CaRuO4 (I41), neutral O interstitial, 24-atom cell, from the pure elements by rMS-RPBEl (remark: doubtful: it includes the strain energy of another functional's geometry) => E_f 1.31 eV
MoCoPt14 (P4/mmm, No. 123), neutral antisite Co on the Pt sublattice (Co_Pt) (site 2 of 5), pure-element reservoirs, 32-atom supercell by SevenNet-l3i5 (machine-learned potential) => E_f -0.09 eV
Cd4Zn3S6Se (R3m, No. 160), neutral S vacancy defect (Vac_S) (site 5 of 6), pure-element reservoirs, 42-atom supercell by DFT-PBEsol => E_f 3.79 eV
Sn3PtS8 (R-3m, No. 166), neutral antisite S on the Sn sublattice (S_Sn), pure-element reservoirs, 24-atom supercell by r2SCAN+D3(BJ) => E_f 3.37 eV
perovskite KNiF3 (Pm-3m, No. 221), neutral K vacancy defect (Vac_K), pure-element reservoirs, 40-atom supercell by DFT-PBEsol (remark: doubtful: two programs disagree under PBEsol) => E_f 4.22 eV
ZrIrAs (Imm2, No. 44), neutral As self-interstitial (As_i), pure-element reservoirs, 24-atom supercell by MACE-MPA-0 (machine-learned potential) => E_f 1.72 eV
HfZr2PtTe8 (P3m1), neutral Zr vacancy (site 1 of 2), 36-atom cell, from the pure elements by optB88-vdW (remark: doubtful: it includes the strain energy of another functional's geometry) => E_f 4.34 eV
Hf5Mo5Ge6 (P321, No. 150), neutral Hf vacancy defect (Vac_Hf) (15-fold site), pure-element reservoirs, 32-atom supercell by DFT-r2SCAN => E_f 2.58 eV
BaAgAuSnSe4 (C2, No. 5), neutral Ag self-interstitial (Ag_i), pure-element reservoirs, 32-atom supercell by DFT-HSE06 (remark: doubtful: it includes the strain energy of another functional's geometry) => E_f 1.56 eV
SnTiF6 (C2/c, No. 15), neutral H interstitial (H_i), pure-element reservoirs, 48-atom supercell by DFT-HSE06 (remark: doubtful: it includes the strain energy of another functional's geometry) => E_f 1.01 eV
Ga4Al3N5P2 (Cm, No. 8), neutral Al vacancy defect (Vac_Al) (site 1 of 3), pure-element reservoirs, 28-atom supercell by DFT-PBEsol => E_f 3.23 eV
In3Ga4AsSb6 (Cm, No. 8), neutral In vacancy defect (Vac_In) (site 1 of 3), pure-element reservoirs, 42-atom supercell by DFT-PBEsol => E_f 1.37 eV